DFT results

According to r²SCAN, O₅Sr₂W in #15 has a volume of 15 Å³/atom.